Calculated properties

| crystal | system | functional | remark | work function of the uncoated surface [eV] |
|---|---|---|---|---|
| bare RuO2(110) surface | ordered monolayer of the thiol C4H10S (R-SH → RS* + H*, R = butyl, H* on a surface anion), 5.1 molecules/nm², 2 per cell | r²SCAN+rVV10 on rev-vdW-DF2 geometries | not checked against measurements; r2SCAN+rVV10's magnetism here may be an artefact | 5.61 |
| unmodified aluminum (111) | ordered monolayer of the thiol C12H10S (R-SH → RS* + ½ H2, R = biphenyl-4-yl), 3.63 molecules/nm², 1 per cell | optB88-vdW on rev-vdW-DF2 geometries | not checked against measurements; noisy by about 0.05 eV | 4.22 |
| bare WC(0001), ending in W | ordered monolayer of the carboxylic acid C5H10O2 (R-COOH → RCOO* + ½ H2, R = butyl), 4.55 molecules/nm², 1 per cell | r²SCAN+rVV10 on rev-vdW-DF2 geometries | not checked against measurements | 5.15 |
| bare Ir(111) | ordered monolayer of the phosphonic acid C12H24F3O3P (R-PO(OH)2 → RPO3H* + ½ H2, R = 12,12,12-trifluorododecyl), 3.93 molecules per nm², 1 per cell | r²SCAN+rVV10 on rev-vdW-DF2 geometries | not checked against measurements | 5.63 |